Simulation summary

short-circuited Ru(0001)/Pca2_1-Hf0.5Zr0.5O2(111)/Ru(0001) heterostructure, 6 cation planes thick, ordered alloy, hcp Ru strained to fit the film, abrupt single-domain model, polarization counted from cubic fluorite, with 1/2 H added for each outermost cation at its top interface / PBEsol on r2SCAN+rVV10 geometries (remark: not checked against measurements; such voltages were far off in lab checks, mostly with the wrong sign) / built-in bias from the top-minus-bottom electron barrier difference at zero electric displacement -0.03 V